First-principles data

DFT (PBEsol) run on LiCrS₂ [C2/m], (001)-plane biaxial strain: -0.8% finished: maximum local spin moment = 2.638 Bohr magnetons, ΔE vs. the undeformed cell = 1.060 meV/atom, mean biaxial stress (tension positive) = -1.319 GPa; vs measured: unstrained LiCrS2 (P-3m1): ordered moment = 2.26 μB (for Cr, powder neutron diffraction)
DFT (PBEsol) run on MnFeCo [P3m1], uniaxial [11-20] strain of +1.6% (remark: doubtful) finished: mean lateral strain ε_lat = -0.307 %
rev-vdW-DF2 run on CdCu3S4 [P4mm], on the lattice of CdSn3S4 finished: avg. NN distance rNN = 2.440 Å, average distance from the Cu site to its 4 nearest neighbors = 2.454 Å
DFT (PBE) run on SrCaSn₂O₆ [P4/mmm] finished: bulk modulus = 146 GPa
DFT (PBEsol) run on AlSb, two-dimensional crystal, uniaxial strain of -1.5% in the sheet plane, transverse to the shortest primitive vector finished: wavenumber of the lowest-lying optical phonon at the Brillouin zone centre (negative if imaginary) = 52.02 cm-1
vdW-DF-cx run on PbSrRu₂O₆ [Fm-3m] finished: magnetic moment = 0.33 μ_B/atom
DFT (LDA) run on HfNb₃Si₄ [Pm], uniaxial [100] strain of +1.2% finished: density of states within about 0.2 eV of the Fermi energy = 0.533 states/eV per atom
PBE+D3 run on LiH2N [Fddd] (remark: doubtful: it includes the strain energy of another functional's geometry) finished: energy relative to the I-4 phase = -1.71 meV/atom